DFT results

* a-Si3N4 with 4.3 NH2/nm² and 4.3 NH/nm², reaction N-H* + Mo(MeCp)(CO)2(NO) → N-Mo(CO)2(NO)* + MeCpH (Mo(MeCp)(CO)2(NO) = dicarbonyl(methylcyclopentadienyl)(nitrosyl)molybdenum) at a full inhibitor layer of acetylacetone (enol) (bound by Hacac + NH2* → C5H7O2* + NH3; 3.4 per nm²), lateral cell area: 1.16 nm²: HSE06-D3(BJ)//r2SCAN+rVV10 (remark: not checked against measurements; from a constrained structure, not a true saddle; its edge-sharing tetrahedra may be unusually reactive; one patch of a glass that a learned potential made; the slab has a lower form) transition-state energy (relative to the separated reactants) 5.19 eV, activation barrier (from the adsorbed state) 5.83 eV, shift of the transition-state energy by the inhibitor (inhibited less uninhibited surface, each at its best site) 4.71 eV
* amorphous SiO2 with 4.1 OH/nm², reaction O-H* + MoCl5 → O-MoCl4* + HCl at a full inhibitor layer of phenylphosphonic acid (bound by PhPO3H2 + OH* → PC6H6O3* + H2O; 3.4 per nm²), less one molecule per cell,, lateral cell area: 1.45 nm²: optB88-vdW//r2SCAN+rVV10 (remark: not checked against measurements; from a constrained structure, not a true saddle; one patch of a glass that a learned potential made; the slab has a lower form) transition-state energy (relative to the separated reactants) 0.41 eV, activation barrier (from the adsorbed state) 2.30 eV, shift of the transition-state energy by the inhibitor (inhibited less uninhibited surface, each at its best site) 1.03 eV
* bare Ru(0001), reaction [C2H5O]* + Hf(NMe2)4 → NMe2* + [C2H5O]Hf(NMe2)3 (Hf(NMe2)4 = tetrakis(dimethylamido)hafnium) at a full inhibitor layer of ethanol (bound by EtOH → C2H5O* + ½ H2; 5.7 per nm²), 1.57 nm² cell: r2SCAN+rVV10 (remark: not checked against measurements; from a constrained structure, not a true saddle; the top may be a constrained point on the way into the layer) transition-state energy (relative to the separated reactants) 1.22 eV
* amorphous HfO2 with 6.7 OH per nm², reaction MoCl5 → MoCl4* + Cl* at a full inhibitor layer of bis(dimethylamino)dimethylsilane (bound by SiMe2(NMe2)2 + H* → SiC4H12N* + C2H7N; 1.7 per nm²), 1.19 nm² cell: optB88-vdW//r2SCAN+rVV10 (remark: not checked against measurements; a higher saddle may lie on the way; an unconfirmed saddle; one patch of a glass that a learned potential made) transition-state energy (relative to the separated reactants) -0.48 eV, activation barrier (from the adsorbed state) 0.42 eV, shift of the transition-state energy by the inhibitor (inhibited less uninhibited surface, each at its best site) 1.88 eV
* bare TiN(100) surface, reaction [C4H7O]* + Ru(chd)(CO)3 → [C4H7O]Ru(chd)(CO)2* + CO (Ru(chd)(CO)3 = tricarbonyl(1,3-cyclohexadiene)ruthenium) at a full inhibitor layer of butanal (bound by butanal → C4H7O* + ½ H2; 5.6 per nm²), lateral cell area: 1.78 nm²: rev-vdW-DF2//r2SCAN+rVV10 (remark: not checked against measurements; from a constrained structure, not a true saddle) transition-state energy (relative to the separated reactants) 4.53 eV
* bare W(110) surface, reaction [C4H10O3P]H* + Hf(MeCp)2Me(OMe) → [C4H10O3P]Hf(MeCp)2(OMe)* + CH4 (Hf(MeCp)2Me(OMe) = methoxo(methyl)bis(methylcyclopentadienyl)hafnium) at a full inhibitor layer of butylphosphonic acid (bound by BuPO3H2 → PC4H10O3* + ½ H2; 5.4 per nm²), lateral cell area: 1.48 nm²: r2SCAN+rVV10 (remark: not checked against measurements; from a constrained structure, not a true saddle) transition-state energy (relative to the separated reactants) 4.58 eV, activation barrier (from the adsorbed state) 5.21 eV
* amorphous Al2O3 with 7.2 OH per nm², reaction O-H* + MoO2Br2 → O-MoO2Br* + HBr at a full inhibitor layer of (dimethylamino)trimethylsilane (bound by SiMe3(NMe2) + H* → SiC3H9* + C2H7N; 2.7 per nm²), less one molecule per cell,, 1.11 nm² cell: r2SCAN+rVV10 (remark: not checked against measurements; one patch of a glass that a learned potential made; the slab has a lower form) transition-state energy (relative to the separated reactants) -0.75 eV, activation barrier (from the adsorbed state) 0.67 eV, shift of the transition-state energy by the inhibitor (inhibited less uninhibited surface, each at its best site) 0.27 eV, reaction energy (from the separated reactants to the adsorbed products) -0.92 eV, reaction energy (from the separated reactants to the separated products) -0.50 eV
* OH-covered Cu2O(100) (5.6 bridging OH per nm²), a model for native Cu oxide, reaction O-H* + RuO4 → O* and (RuO4·H)*, lateral cell area: 1.43 nm²: HSE06-D3(BJ)//r2SCAN+rVV10 (remark: r2SCAN+rVV10 missed its lab check on barriers; its electronic state is in doubt) transition-state energy (relative to the separated reactants) -0.85 eV
* bare Cu(111) surface, reaction Hf(NMe2)4 → Hf(NMe2)3* + NMe2* (Hf(NMe2)4 = tetrakis(dimethylamido)hafnium) at a full inhibitor layer of pyrrole (bound by pyrrole → C4H4N* + ½ H2; 4.0 per nm²), less one molecule per cell,, lateral cell area: 1.48 nm²: r2SCAN+rVV10 (remark: not checked against measurements; from a constrained structure, not a true saddle; the inhibitors move aside, over an unknown barrier) transition-state energy (relative to the separated reactants) -0.93 eV, activation barrier (from the adsorbed state) 0.40 eV